Crystal	Symmetry	Theory	Result
Rh2CuAl3	P3m1, No. 156	r2SCAN	resistivity at 300 K 21.0 μΩ cm
ScPt2Ga	P4/mmm, No. 123	PBEsol	lowest optical phonon at the zone centre (negative if imaginary) 88.84 cm⁻¹
SnPb6Si	P3m1	PET-OMat-S (machine-learned potential)	volume 39.3 Å³/atom
Cs2PtF4Cl2	I4/mmm, No. 139	r2SCAN+SOC	theoretical smallest direct gap 2.145 eV